Simulation summary

Task: estimate the PBE result for HfZr4TiN6 (space group Cm, #8) (-1.2% biaxial strain in the (100) plane).
Answer: longest distance from Zr to its first shell of neighbours 2.341 Å and strain normal to the (100) plane 1.021 %

Task: estimate the r2SCAN result for Hf2ZrRuN4 (space group Pmmm) (-1.6% biaxial strain in the (001) plane).
Answer: longest distance from Zr to its first shell of neighbours 2.246 Å and strain normal to the (001) plane 1.299 %

Task: estimate the PBE result for Zr2CrSi6 (space group C222, #21) (-2.4% biaxial strain in the (100) plane).
Answer: longest distance from Zr to its first shell of neighbours 3.260 Å and strain normal to the (100) plane 1.273 %

Task: estimate the PBEsol result for ZrPt2NiSi4 (space group Pm, #6) (+1.2% uniaxial strain along [001]).
Answer: longest distance from Zr to its first shell of neighbours 2.968 Å and mean transverse strain -0.484 %